DFT results

Al₂Se₅ [C2/m, No. 12], at 3 GPa | HSE06+D3 | calculated smallest direct gap 2.361 eV